With one-shot HSE06 on r²SCAN+rVV10 orbitals and geometries, we obtain for a freestanding (010)-oriented monoclinic HfO<sub>2</sub> (P21/c) thin film with a thickness of 6 cation layers (with 1 adsorbed NH<sub>3</sub> per face in a 26 Å² surface unit cell) (remark: not checked against measurements; sensitive to the arrangement of H) a change in ionisation energy from the bare film (from the bulk band edge, mean of both faces) of -1.61 eV. With one-shot HSE06 on r²SCAN+rVV10 orbitals and geometries, we obtain for a Pca2_1 Hf<sub>0.5</sub>Zr<sub>0.5</sub>O<sub>2</sub> (010) slab in vacuum (6 cation layers) (polar c axis, layer-by-layer Hf/Zr ordering, 1 adsorbed H<sub>2</sub>O per face per 27 Å² surface unit cell) (remark: not checked against measurements; sensitive to the arrangement of H) a change in ionisation energy from the bare film (from the bulk band edge, mean of both faces) of -0.85 eV.